crystal	space group	system	theory	result
Ca4 Ge1 N4	P2<sub>1</sub>/c, monoclinic	Ag in an interstitial position (Ag<sub>i</sub>)	the study of a defect (r2SCAN, against HSE06's band edges, with one trapped carrier's self-interaction removed)	defect's formation energy in mid-gap, under the growth that favours it 2.31 eV; mid-gap cost of interstitial Ag from its element 2.30 eV
enargite-type copper selenophosphate	-	Br in an interstitial position (Br<sub>i</sub>)	the study of a defect (r2SCAN, against HSE06's band edges)	defect's formation energy in mid-gap, under the growth that favours it 2.83 eV; interstitial's formation energy in mid-gap, from its element 1.75 eV
Ba3 La4 O9	R3, rhombohedral	Li in an interstitial position (Li<sub>i</sub>)	the study of a defect (r2SCAN, against HSE06's band edges)	defect's formation energy in mid-gap, under the growth that favours it -0.94 eV; interstitial's formation energy in mid-gap, from its element -1.18 eV
Bi2Ge3O9	P63/m	Co on Ge's site	the study of a defect (r2SCAN, against HSE06's band edges)	defect's formation energy in mid-gap, under the growth that favours it 1.00 eV; defect's formation energy in mid-gap on its cheapest site, under the growth that favours it 1.00 eV
Mo1 Re2 Se4	P1, triclinic	As substitutional on Se (AsSe)	the study of a defect (r2SCAN+rVV10, against HSE06's band edges)	defect's formation energy in mid-gap, under the growth that favours it 0.35 eV
Zn3WN4	Pmn21	V on Zn's site	the study of a defect (r2SCAN, against HSE06's band edges)	defect's formation energy in mid-gap, under the growth that favours it 1.22 eV
Ge1 In4 S4	Pa-3, cubic	C in an interstitial position (C<sub>i</sub>)	the study of a defect (r2SCAN, against HSE06's band edges)	defect's formation energy in mid-gap, under the growth that favours it 4.25 eV; interstitial's formation energy in mid-gap, from its element 4.25 eV
Sn3GeTe4	R3m	interstitial H	the study of a defect (r2SCAN+rVV10, against HSE06's band edges)	defect's formation energy in mid-gap, under the growth that favours it 1.48 eV
copper vanadium telluride	P-43m, cubic	Ni substitutional on Cu (Ni<sub>Cu</sub>)	the study of a defect (r2SCAN, against HSE06's band edges)	defect's formation energy in mid-gap, under the growth that favours it 0.30 eV
ordered AgInSe<sub>1.5</sub>S<sub>0.5</sub>	C2, monoclinic	Li in an interstitial position (Li<sub>i</sub>)	the study of a defect (r2SCAN+rVV10, against HSE06's band edges)	defect's formation energy in mid-gap, under the growth that favours it 0.66 eV; interstitial's formation energy in mid-gap, from its element -1.59 eV
Ag1 Al1 Cd2 Te4	I-42m, tetragonal	Fe substitutional on Al (FeAl)	the study of a defect (r2SCAN+rVV10, against HSE06's band edges)	defect's formation energy in mid-gap, under the growth that favours it 0.48 eV
layered perovskite Ca<sub>3</sub>Ti<sub>2</sub>O<sub>7</sub>	-	Mg substitutional on Ti (MgTi)	the study of a defect (r2SCAN, against HSE06's band edges)	defect's formation energy in mid-gap, under the growth that favours it 0.68 eV